Simulation summary

When those unreacted O-H bonds that were held in place (4 per cell) around the step O-HfI3* + H → O-HfI2* + HI (earlier: HfI4 binds at O-H and loses I as HI) on α-cristobalite SiO2(101) with 4.9 single silanols per nm² (1.6 nm² cell) is calculated with finite-field PBEsol (remark: not checked against measurements; each bond is taken as a local mode), the summed infrared intensity of their stretches (before the step, field normal to the surface) is 32 km/mol.